Relaxed structures from a DFT study of the reaction O-H* + Ti(NMe2)4 → O-Ti(NMe2)3* + HNMe2 (first ligand exchange) on hydroxylated rutile SnO2(110), with 4.7 terminal OH and 4.7 bridging OH per nm²

They can include metastable forms and reference structures, such as a clean host or a free molecule. Learned potentials proposed many of the starting structures, and made any amorphous part.

A slab (C6H41N3O108Sn48Ti), relaxed in r2SCAN+rVV10 with the first 90 atoms held:
207
Lattice="11.7086 0 0 4.0184 10.9974 0 0 0 35" pbc="T T F"
H 0.828 0.143 6.003
H 3.453 1.976 6.006
H 6.062 3.806 6
H 8.692 5.643 6.003
H 11.317 7.475 6.007
H 13.927 9.304 6.001
O 2.922 1.295 6.444
O 5.537 3.125 6.444
O 8.164 4.962 6.444
O 10.786 6.794 6.445
O 13.402 8.622 6.445
O 4.319 10.459 6.444
H 6.565 1.755 6.693
H 9.187 3.588 6.692
H 11.807 5.422 6.694
H 2.718 7.256 6.695
H 5.341 9.089 6.694
H 7.963 10.921 6.693
O 7.095 1.01 7.107
O 9.716 2.843 7.107
O 12.337 4.676 7.109
O 3.249 6.51 7.108
O 5.871 8.343 7.108
O 8.492 10.176 7.108
O 9.669 0.12 8.24
O 12.29 1.953 8.241
O 3.202 3.786 8.242
O 5.824 5.619 8.24
O 8.445 7.452 8.241
O 11.066 9.284 8.242
Sn 2.659 1.777 8.392
Sn 5.279 3.61 8.392
Sn 7.901 5.443 8.391
Sn 10.522 7.275 8.392
Sn 13.143 9.109 8.392
Sn 4.056 10.942 8.392
Sn 8.5 1.793 8.464
Sn 11.122 3.626 8.466
Sn 2.034 5.459 8.466
Sn 4.655 7.292 8.465
Sn 7.277 9.125 8.466
Sn 9.898 10.958 8.466
O 4.719 1.633 8.638
O 7.339 3.466 8.635
O 9.961 5.299 8.638
O 12.582 7.132 8.639
O 3.494 8.965 8.635
O 6.116 10.798 8.637
O 7.262 0.776 9.745
O 9.883 2.609 9.745
O 12.504 4.442 9.746
O 3.417 6.274 9.745
O 6.038 8.107 9.745
O 8.659 9.94 9.746
O 11.658 0.071 10.449
O 2.571 1.904 10.45
O 5.192 3.738 10.449
O 7.813 5.571 10.449
O 10.434 7.403 10.45
O 13.055 9.236 10.45
Sn 1.314 0.911 11.747
O 5.114 1.058 11.712
Sn 3.936 2.744 11.747
O 7.735 2.891 11.712
Sn 6.556 4.577 11.747
O 10.356 4.724 11.713
Sn 9.178 6.41 11.747
O 12.977 6.557 11.713
Sn 11.799 8.243 11.747
O 3.89 8.39 11.713
Sn 14.42 10.076 11.748
O 6.511 10.223 11.714
Sn 7.173 0.905 11.802
Sn 9.794 2.737 11.802
Sn 12.415 4.57 11.802
Sn 3.328 6.403 11.802
Sn 5.949 8.236 11.802
Sn 8.57 10.069 11.802
O 9.226 0.759 11.857
O 11.847 2.592 11.857
O 2.76 4.425 11.857
O 5.381 6.258 11.858
O 8.002 8.091 11.858
O 10.623 9.924 11.857
O 2.657 1.782 13.054
O 5.278 3.615 13.054
O 7.899 5.448 13.054
O 10.52 7.281 13.055
O 13.141 9.114 13.055
O 4.054 10.947 13.054
O 7.119 0.977 13.849
O 9.741 2.813 13.848
O 12.363 4.644 13.848
O 3.276 6.468 13.845
O 5.902 8.303 13.844
O 8.528 10.141 13.848
O 9.643 0.168 15.041
O 12.26 1.998 15.04
O 5.798 5.665 15.045
O 8.419 7.496 15.043
Sn 11.696 0.019 15.106
Sn 2.602 1.847 15.108
Sn 5.227 3.685 15.095
O 3.172 3.826 15.055
Sn 7.851 5.518 15.099
Sn 4.619 7.344 15.143
Sn 10.473 7.351 15.098
Sn 7.247 9.179 15.141
Sn 13.097 9.189 15.108
O 11.041 9.33 15.059
Sn 5.845 0.014 15.161
O 4.663 1.698 15.199
Sn 8.466 1.846 15.152
O 7.287 3.533 15.191
Sn 11.086 3.677 15.153
O 9.909 5.365 15.192
Sn 13.705 5.51 15.153
O 12.531 7.2 15.199
O 3.446 9.027 15.178
O 6.066 10.858 15.184
O 3.369 6.344 16.444
O 5.989 8.19 16.438
O 7.211 0.855 16.452
O 9.829 2.687 16.454
O 12.447 4.519 16.452
O 8.598 10.013 16.458
O 5.143 3.814 17.149
O 11.622 0.134 17.159
O 2.5 1.947 17.17
O 7.765 5.65 17.158
O 10.378 7.477 17.156
O 13.034 9.322 17.168
O 5.064 1.114 18.263
O 7.681 2.957 18.268
O 10.301 4.791 18.286
O 12.931 6.616 18.267
O 3.839 8.439 18.253
O 6.472 10.273 18.35
Sn 3.9 2.786 18.407
Sn 6.523 4.628 18.431
Sn 9.143 6.464 18.442
Sn 11.778 8.295 18.412
Sn 1.256 0.944 18.493
Sn 7.125 0.976 18.506
Sn 9.741 2.809 18.509
Sn 12.364 4.644 18.508
Sn 3.281 6.465 18.495
Sn 5.885 8.317 18.474
Sn 8.532 10.135 18.517
Sn 14.42 10.137 18.488
O 2.732 4.46 18.647
O 10.607 9.963 18.645
O 9.192 0.806 18.67
O 11.814 2.649 18.675
O 5.363 6.303 18.652
O 7.962 8.13 18.696
O 2.708 1.772 19.786
O 5.3 3.578 19.783
O 7.923 5.414 19.804
O 10.553 7.257 19.791
O 13.159 9.06 19.791
O 4.098 10.893 19.807
H 5.832 2.832 20.192
H 8.456 4.664 20.207
H 11.086 6.513 20.202
H 13.692 8.346 20.233
H 3.199 1.052 20.258
O 6.846 1.449 20.46
O 9.448 3.271 20.467
O 12.116 5.143 20.462
O 3.067 6.897 20.461
O 5.533 8.56 20.487
O 8.372 10.628 20.482
H 5.096 7.749 20.8
H 6.256 0.786 20.853
H 8.842 2.623 20.857
H 11.584 4.468 20.906
H 2.515 6.22 20.879
H 8.055 9.891 21.017
H 11.572 1.932 21.345
H 9.928 0.73 21.546
H 1.36 2.811 21.67
Ti 4.703 10.082 21.667
H 12.67 10.552 21.842
C 12.394 2.032 22.052
H 7.026 7.86 22.064
N 1.4 0.781 22.226
C 13.627 10.933 22.218
N 14.615 9.872 22.273
H 3.256 1.732 22.514
H 13.207 8.338 22.573
C 2.595 1.006 23.011
H 11.981 2.388 23.008
C 14.121 8.741 23.032
H 3.155 7.945 23.071
C 6.708 8.122 23.072
N 5.621 9.074 23.057
H 3.151 0.081 23.156
H 9.434 0.37 23.214
H 6.423 7.193 23.59
H 7.577 8.525 23.617
H 2.351 1.426 23.999
H 13.864 9.035 24.06
C 5.257 9.421 24.42
H 4.47 10.176 24.437
H 4.901 8.539 24.97
H 6.121 9.818 24.971

A slab (C6H41N3O108Sn48Ti), relaxed in r2SCAN+rVV10 with the first 90 atoms held:
207
Lattice="11.7086 0 0 4.0184 10.9974 0 0 0 35" pbc="T T F"
H 0.828 0.143 6.003
H 3.453 1.976 6.006
H 6.062 3.806 6
H 8.692 5.643 6.003
H 11.317 7.475 6.007
H 13.927 9.304 6.001
O 2.922 1.295 6.444
O 5.537 3.125 6.444
O 8.164 4.962 6.444
O 10.786 6.794 6.445
O 13.402 8.622 6.445
O 4.319 10.459 6.444
H 6.565 1.755 6.693
H 9.187 3.588 6.692
H 11.807 5.422 6.694
H 2.718 7.256 6.695
H 5.341 9.089 6.694
H 7.963 10.921 6.693
O 7.095 1.01 7.107
O 9.716 2.843 7.107
O 12.337 4.676 7.109
O 3.249 6.51 7.108
O 5.871 8.343 7.108
O 8.492 10.176 7.108
O 9.669 0.12 8.24
O 12.29 1.953 8.241
O 3.202 3.786 8.242
O 5.824 5.619 8.24
O 8.445 7.452 8.241
O 11.066 9.284 8.242
Sn 2.659 1.777 8.392
Sn 5.279 3.61 8.392
Sn 7.901 5.443 8.391
Sn 10.522 7.275 8.392
Sn 13.143 9.109 8.392
Sn 4.056 10.942 8.392
Sn 8.5 1.793 8.464
Sn 11.122 3.626 8.466
Sn 2.034 5.459 8.466
Sn 4.655 7.292 8.465
Sn 7.277 9.125 8.466
Sn 9.898 10.958 8.466
O 4.719 1.633 8.638
O 7.339 3.466 8.635
O 9.961 5.299 8.638
O 12.582 7.132 8.639
O 3.494 8.965 8.635
O 6.116 10.798 8.637
O 7.262 0.776 9.745
O 9.883 2.609 9.745
O 12.504 4.442 9.746
O 3.417 6.274 9.745
O 6.038 8.107 9.745
O 8.659 9.94 9.746
O 11.658 0.071 10.449
O 2.571 1.904 10.45
O 5.192 3.738 10.449
O 7.813 5.571 10.449
O 10.434 7.403 10.45
O 13.055 9.236 10.45
Sn 1.314 0.911 11.747
O 5.114 1.058 11.712
Sn 3.936 2.744 11.747
O 7.735 2.891 11.712
Sn 6.556 4.577 11.747
O 10.356 4.724 11.713
Sn 9.178 6.41 11.747
O 12.977 6.557 11.713
Sn 11.799 8.243 11.747
O 3.89 8.39 11.713
Sn 14.42 10.076 11.748
O 6.511 10.223 11.714
Sn 7.173 0.905 11.802
Sn 9.794 2.737 11.802
Sn 12.415 4.57 11.802
Sn 3.328 6.403 11.802
Sn 5.949 8.236 11.802
Sn 8.57 10.069 11.802
O 9.226 0.759 11.857
O 11.847 2.592 11.857
O 2.76 4.425 11.857
O 5.381 6.258 11.858
O 8.002 8.091 11.858
O 10.623 9.924 11.857
O 2.657 1.782 13.054
O 5.278 3.615 13.054
O 7.899 5.448 13.054
O 10.52 7.281 13.055
O 13.141 9.114 13.055
O 4.054 10.947 13.054
O 7.122 0.979 13.847
O 9.741 2.814 13.848
O 3.274 6.468 13.85
O 5.899 8.303 13.844
O 8.526 10.141 13.845
O 12.366 4.646 13.851
O 9.644 0.168 15.04
O 12.258 1.997 15.039
O 5.796 5.663 15.044
O 8.417 7.496 15.042
Sn 11.696 0.019 15.108
Sn 2.6 1.85 15.11
Sn 5.227 3.684 15.097
O 3.172 3.829 15.059
Sn 7.85 5.517 15.099
Sn 4.617 7.341 15.144
Sn 10.471 7.352 15.095
Sn 7.244 9.178 15.139
Sn 13.098 9.188 15.106
O 11.043 9.331 15.054
Sn 5.847 0.016 15.152
O 4.662 1.698 15.198
Sn 8.468 1.847 15.152
O 7.287 3.532 15.193
Sn 11.087 3.678 15.151
O 9.908 5.365 15.195
Sn 13.707 5.512 15.165
O 12.531 7.2 15.199
O 3.447 9.028 15.186
O 6.065 10.859 15.183
O 7.213 0.856 16.448
O 5.985 8.183 16.437
O 8.608 10.008 16.443
O 9.831 2.688 16.456
O 12.448 4.51 16.455
O 3.369 6.357 16.462
O 10.376 7.478 17.149
O 11.613 0.136 17.166
O 2.489 1.958 17.172
O 5.138 3.822 17.153
O 7.758 5.647 17.159
O 13.039 9.317 17.164
O 5.063 1.122 18.242
O 7.679 2.963 18.275
O 10.303 4.789 18.283
O 12.922 6.611 18.25
O 3.854 8.446 18.32
O 6.474 10.282 18.273
Sn 3.893 2.788 18.411
Sn 6.515 4.633 18.438
Sn 9.144 6.462 18.432
Sn 11.773 8.294 18.405
Sn 1.258 0.933 18.498
Sn 7.119 0.982 18.5
Sn 9.74 2.812 18.511
Sn 12.366 4.638 18.508
Sn 3.276 6.473 18.524
Sn 5.895 8.325 18.471
Sn 8.531 10.14 18.492
Sn 14.407 10.139 18.489
O 10.604 9.968 18.639
O 9.186 0.811 18.673
O 11.812 2.638 18.698
O 2.731 4.463 18.655
O 5.362 6.314 18.692
O 7.972 8.131 18.669
O 2.705 1.754 19.795
O 5.294 3.578 19.787
O 7.922 5.426 19.806
O 10.55 7.255 19.786
O 13.145 9.054 19.781
O 4.107 10.85 19.815
H 3.223 1.016 20.223
H 5.825 2.826 20.191
H 8.457 4.677 20.208
H 11.081 6.515 20.2
H 13.669 8.314 20.212
O 8.339 10.635 20.448
O 6.819 1.455 20.453
O 9.454 3.294 20.468
O 12.124 5.131 20.465
O 2.942 6.904 20.472
O 5.786 8.718 20.498
H 6.241 0.785 20.85
H 2.332 6.243 20.834
H 8.856 2.647 20.87
H 11.591 4.456 20.908
H 7.821 9.961 20.904
H 6.095 7.96 21.008
H 10.097 0.943 21.378
H 12.68 10.923 21.506
H 11.823 1.963 21.593
Ti 4.577 9.989 21.674
C 9.594 0.213 22.009
H 1.698 2.608 22.018
H 5.038 6.823 21.973
N 14.454 10.057 22.244
N 1.49 0.534 22.307
C 0.934 1.875 22.306
H 12.799 8.774 22.412
H 3.482 1.128 22.654
H 9.323 0.707 22.955
C 5.26 7.23 22.964
N 5.041 8.658 23.023
C 13.714 9.041 22.961
C 2.709 0.48 23.089
H 14.311 8.141 23.09
H 7.12 10.461 23.135
H 12.265 2.151 23.302
H 6.285 6.951 23.256
H 4.586 6.704 23.657
H 13.396 9.405 23.95
H 2.536 0.823 24.121
C 4.96 9.099 24.403
H 4.729 10.163 24.461
H 4.175 8.553 24.945
H 5.905 8.922 24.937

A slab (C6H41N3O108Sn48Ti), relaxed in r2SCAN+rVV10 with the first 90 atoms held:
207
Lattice="11.7086 0 0 4.0184 10.9974 0 0 0 35" pbc="T T F"
H 0.828 0.143 6.003
H 3.453 1.976 6.006
H 6.062 3.806 6
H 8.692 5.643 6.003
H 11.317 7.475 6.007
H 13.927 9.304 6.001
O 2.922 1.295 6.444
O 5.537 3.125 6.444
O 8.164 4.962 6.444
O 10.786 6.794 6.445
O 13.402 8.622 6.445
O 4.319 10.459 6.444
H 6.565 1.755 6.693
H 9.187 3.588 6.692
H 11.807 5.422 6.694
H 2.718 7.256 6.695
H 5.341 9.089 6.694
H 7.963 10.921 6.693
O 7.095 1.01 7.107
O 9.716 2.843 7.107
O 12.337 4.676 7.109
O 3.249 6.51 7.108
O 5.871 8.343 7.108
O 8.492 10.176 7.108
O 9.669 0.12 8.24
O 12.29 1.953 8.241
O 3.202 3.786 8.242
O 5.824 5.619 8.24
O 8.445 7.452 8.241
O 11.066 9.284 8.242
Sn 2.659 1.777 8.392
Sn 5.279 3.61 8.392
Sn 7.901 5.443 8.391
Sn 10.522 7.275 8.392
Sn 13.143 9.109 8.392
Sn 4.056 10.942 8.392
Sn 8.5 1.793 8.464
Sn 11.122 3.626 8.466
Sn 2.034 5.459 8.466
Sn 4.655 7.292 8.465
Sn 7.277 9.125 8.466
Sn 9.898 10.958 8.466
O 4.719 1.633 8.638
O 7.339 3.466 8.635
O 9.961 5.299 8.638
O 12.582 7.132 8.639
O 3.494 8.965 8.635
O 6.116 10.798 8.637
O 7.262 0.776 9.745
O 9.883 2.609 9.745
O 12.504 4.442 9.746
O 3.417 6.274 9.745
O 6.038 8.107 9.745
O 8.659 9.94 9.746
O 11.658 0.071 10.449
O 2.571 1.904 10.45
O 5.192 3.738 10.449
O 7.813 5.571 10.449
O 10.434 7.403 10.45
O 13.055 9.236 10.45
Sn 1.314 0.911 11.747
O 5.114 1.058 11.712
Sn 3.936 2.744 11.747
O 7.735 2.891 11.712
Sn 6.556 4.577 11.747
O 10.356 4.724 11.713
Sn 9.178 6.41 11.747
O 12.977 6.557 11.713
Sn 11.799 8.243 11.747
O 3.89 8.39 11.713
Sn 14.42 10.076 11.748
O 6.511 10.223 11.714
Sn 7.173 0.905 11.802
Sn 9.794 2.737 11.802
Sn 12.415 4.57 11.802
Sn 3.328 6.403 11.802
Sn 5.949 8.236 11.802
Sn 8.57 10.069 11.802
O 9.226 0.759 11.857
O 11.847 2.592 11.857
O 2.76 4.425 11.857
O 5.381 6.258 11.858
O 8.002 8.091 11.858
O 10.623 9.924 11.857
O 2.657 1.782 13.054
O 5.278 3.615 13.054
O 7.899 5.448 13.054
O 10.52 7.281 13.055
O 13.141 9.114 13.055
O 4.054 10.947 13.054
O 3.281 6.477 13.849
O 7.122 0.973 13.853
O 9.746 2.809 13.854
O 12.362 4.639 13.852
O 5.903 8.309 13.857
O 8.518 10.136 13.859
Sn 11.698 0.019 15.098
O 9.645 0.165 15.064
Sn 2.608 1.848 15.097
Sn 8.467 1.846 15.15
O 12.263 1.999 15.059
Sn 5.228 3.686 15.096
O 3.174 3.827 15.06
Sn 7.852 5.517 15.098
Sn 13.706 5.51 15.14
O 5.799 5.665 15.063
Sn 10.471 7.348 15.098
O 8.418 7.496 15.064
Sn 13.091 9.184 15.095
O 11.036 9.327 15.064
Sn 5.84 0.011 15.159
O 4.667 1.699 15.203
O 7.287 3.531 15.206
Sn 11.087 3.678 15.16
O 9.91 5.363 15.2
O 12.53 7.197 15.205
Sn 4.627 7.35 15.156
O 3.441 9.031 15.205
Sn 7.241 9.175 15.169
O 6.063 10.861 15.205
O 3.362 6.345 16.44
O 7.22 0.845 16.453
O 9.826 2.692 16.469
O 12.451 4.527 16.464
O 5.98 8.193 16.483
O 8.593 10.026 16.479
O 11.622 0.147 17.169
O 2.52 1.956 17.164
O 5.142 3.81 17.163
O 7.779 5.638 17.166
O 10.384 7.465 17.169
O 13 9.31 17.164
O 5.091 1.139 18.266
O 7.68 2.944 18.307
O 10.315 4.795 18.316
O 12.944 6.628 18.314
O 3.819 8.443 18.268
Sn 3.901 2.784 18.424
Sn 6.532 4.622 18.424
Sn 11.763 8.289 18.432
Sn 14.388 10.128 18.419
O 6.451 10.273 18.374
Sn 1.282 0.964 18.459
Sn 7.133 0.96 18.494
Sn 9.748 2.815 18.52
Sn 12.374 4.642 18.515
Sn 3.292 6.463 18.47
Sn 9.141 6.468 18.453
Sn 8.516 10.143 18.534
O 5.352 6.278 18.645
Sn 5.888 8.294 18.553
O 9.209 0.804 18.685
O 11.823 2.637 18.693
O 2.741 4.463 18.662
O 7.966 8.134 18.712
O 10.595 9.953 18.664
O 2.694 1.751 19.81
O 5.298 3.587 19.808
O 7.921 5.412 19.81
O 10.56 7.249 19.818
O 13.136 9.141 19.811
O 4.063 10.908 19.814
H 3.231 0.991 20.208
H 8.458 4.669 20.216
H 11.091 6.508 20.225
H 4.56 10.157 20.23
H 5.788 2.886 20.289
H 13.652 8.475 20.318
O 6.852 1.278 20.492
O 9.486 3.296 20.48
O 12.183 5.132 20.485
O 3.038 6.826 20.48
O 5.394 8.541 20.493
O 8.264 10.671 20.47
H 5.076 0.087 20.756
H 2.4 6.164 20.795
H 8.917 2.633 20.894
H 11.68 4.445 20.944
H 7.381 0.682 21.032
H 3.839 4.11 21.741
Ti 4.531 7.707 21.871
H 7.307 9.041 21.966
H 6.318 4.443 22.064
H 14.06 10.699 22.414
N 4.803 5.849 22.461
H 6.888 6.07 22.473
H 12.602 8.7 22.484
C 3.796 4.825 22.579
H 2.789 5.244 22.612
N 14.717 8.698 22.568
C 6.124 5.325 22.695
H 13.338 7.105 22.673
H 4.094 10.493 22.656
C 14.825 10.096 22.926
C 13.435 8.155 22.955
C 7.104 8.89 23.023
N 5.78 8.365 23.232
H 7.868 8.215 23.446
H 3.933 4.25 23.506
H 7.229 9.856 23.537
H 6.25 5.002 23.741
H 13.289 8.223 24.044
H 14.689 10.237 24.01
C 5.487 8.181 24.629
H 4.477 7.796 24.768
H 6.192 7.473 25.094
H 5.58 9.129 25.181

A slab (C6H41N3O108Sn48Ti), relaxed in r2SCAN+rVV10 with the first 90 atoms held:
207
Lattice="11.7086 0 0 4.0184 10.9974 0 0 0 35" pbc="T T F"
H 0.828 0.143 6.003
H 3.453 1.976 6.006
H 6.062 3.806 6
H 8.692 5.643 6.003
H 11.317 7.475 6.007
H 13.927 9.304 6.001
O 2.922 1.295 6.444
O 5.537 3.125 6.444
O 8.164 4.962 6.444
O 10.786 6.794 6.445
O 13.402 8.622 6.445
O 4.319 10.459 6.444
H 6.565 1.755 6.693
H 9.187 3.588 6.692
H 11.807 5.422 6.694
H 2.718 7.256 6.695
H 5.341 9.089 6.694
H 7.963 10.921 6.693
O 7.095 1.01 7.107
O 9.716 2.843 7.107
O 12.337 4.676 7.109
O 3.249 6.51 7.108
O 5.871 8.343 7.108
O 8.492 10.176 7.108
O 9.669 0.12 8.24
O 12.29 1.953 8.241
O 3.202 3.786 8.242
O 5.824 5.619 8.24
O 8.445 7.452 8.241
O 11.066 9.284 8.242
Sn 2.659 1.777 8.392
Sn 5.279 3.61 8.392
Sn 7.901 5.443 8.391
Sn 10.522 7.275 8.392
Sn 13.143 9.109 8.392
Sn 4.056 10.942 8.392
Sn 8.5 1.793 8.464
Sn 11.122 3.626 8.466
Sn 2.034 5.459 8.466
Sn 4.655 7.292 8.465
Sn 7.277 9.125 8.466
Sn 9.898 10.958 8.466
O 4.719 1.633 8.638
O 7.339 3.466 8.635
O 9.961 5.299 8.638
O 12.582 7.132 8.639
O 3.494 8.965 8.635
O 6.116 10.798 8.637
O 7.262 0.776 9.745
O 9.883 2.609 9.745
O 12.504 4.442 9.746
O 3.417 6.274 9.745
O 6.038 8.107 9.745
O 8.659 9.94 9.746
O 11.658 0.071 10.449
O 2.571 1.904 10.45
O 5.192 3.738 10.449
O 7.813 5.571 10.449
O 10.434 7.403 10.45
O 13.055 9.236 10.45
Sn 1.314 0.911 11.747
O 5.114 1.058 11.712
Sn 3.936 2.744 11.747
O 7.735 2.891 11.712
Sn 6.556 4.577 11.747
O 10.356 4.724 11.713
Sn 9.178 6.41 11.747
O 12.977 6.557 11.713
Sn 11.799 8.243 11.747
O 3.89 8.39 11.713
Sn 14.42 10.076 11.748
O 6.511 10.223 11.714
Sn 7.173 0.905 11.802
Sn 9.794 2.737 11.802
Sn 12.415 4.57 11.802
Sn 3.328 6.403 11.802
Sn 5.949 8.236 11.802
Sn 8.57 10.069 11.802
O 9.226 0.759 11.857
O 11.847 2.592 11.857
O 2.76 4.425 11.857
O 5.381 6.258 11.858
O 8.002 8.091 11.858
O 10.623 9.924 11.857
O 2.657 1.782 13.054
O 5.278 3.615 13.054
O 7.899 5.448 13.054
O 10.52 7.281 13.055
O 13.141 9.114 13.055
O 4.054 10.947 13.054
O 7.122 0.972 13.856
O 9.746 2.808 13.858
O 12.361 4.638 13.855
O 3.28 6.477 13.851
O 5.905 8.31 13.859
O 8.519 10.137 13.863
Sn 11.698 0.019 15.096
O 9.646 0.165 15.074
Sn 2.609 1.848 15.096
O 12.263 1.999 15.069
Sn 5.229 3.685 15.095
O 3.174 3.828 15.069
Sn 7.853 5.516 15.097
Sn 13.705 5.509 15.14
O 5.799 5.665 15.07
Sn 10.471 7.347 15.097
Sn 4.627 7.35 15.149
O 8.418 7.496 15.073
Sn 13.091 9.184 15.094
O 11.035 9.327 15.074
Sn 5.84 0.011 15.161
O 4.667 1.699 15.213
Sn 8.467 1.846 15.152
O 7.287 3.531 15.215
Sn 11.087 3.678 15.162
O 9.91 5.363 15.209
O 12.53 7.197 15.213
O 3.442 9.031 15.214
Sn 7.242 9.176 15.169
O 6.064 10.861 15.213
O 3.363 6.349 16.443
O 7.218 0.844 16.46
O 9.826 2.694 16.477
O 12.45 4.531 16.473
O 5.976 8.194 16.486
O 8.59 10.027 16.489
O 11.626 0.142 17.174
O 2.522 1.955 17.171
O 5.141 3.812 17.17
O 7.777 5.639 17.171
O 10.384 7.463 17.174
O 13.003 9.304 17.169
O 5.09 1.138 18.288
O 7.678 2.943 18.316
O 10.318 4.796 18.336
O 12.949 6.631 18.338
O 3.821 8.441 18.305
Sn 3.902 2.784 18.428
Sn 6.532 4.62 18.427
Sn 11.76 8.29 18.433
Sn 14.387 10.131 18.418
O 6.447 10.27 18.398
Sn 1.281 0.967 18.46
Sn 7.134 0.959 18.498
Sn 9.748 2.814 18.525
Sn 12.375 4.641 18.52
Sn 3.295 6.456 18.464
Sn 9.141 6.466 18.454
Sn 5.892 8.291 18.545
Sn 8.515 10.142 18.544
O 9.209 0.802 18.69
O 11.824 2.638 18.707
O 2.743 4.463 18.671
O 5.353 6.279 18.67
O 7.964 8.131 18.726
O 10.595 9.953 18.68
O 2.693 1.751 19.821
O 5.295 3.587 19.823
O 7.926 5.406 19.815
O 10.559 7.251 19.827
O 13.136 9.14 19.82
O 4.058 10.915 19.822
H 3.226 0.991 20.217
H 8.465 4.657 20.212
H 11.09 6.512 20.232
H 4.561 10.172 20.236
H 5.788 2.877 20.286
H 13.647 8.457 20.303
O 6.875 1.283 20.503
O 9.466 3.279 20.49
O 12.206 5.131 20.5
O 3.048 6.792 20.503
O 5.413 8.523 20.514
O 8.265 10.652 20.49
H 5.075 0.079 20.767
H 2.387 6.142 20.8
H 8.863 2.623 20.867
H 7.372 0.648 21.03
H 11.714 4.438 20.962
Ti 4.507 7.679 21.824
H 3.905 4.045 21.964
H 7.349 8.883 21.981
H 6.346 4.393 22.071
H 6.941 6.058 22.159
H 14.109 10.672 22.337
N 4.875 5.846 22.447
H 12.635 8.693 22.452
C 6.222 5.357 22.584
N 14.745 8.673 22.586
H 4.136 10.463 22.615
C 3.889 4.835 22.731
H 13.349 7.097 22.707
H 2.881 5.253 22.763
C 14.859 10.084 22.886
C 13.449 8.154 22.96
C 7.141 8.745 23.04
N 5.782 8.323 23.255
H 7.848 8.014 23.463
H 6.479 5.197 23.643
H 7.334 9.697 23.557
H 4.081 4.358 23.702
H 13.279 8.255 24.042
H 14.711 10.271 23.961
C 5.465 8.186 24.65
H 4.424 7.892 24.782
H 6.107 7.43 25.127
H 5.641 9.13 25.185
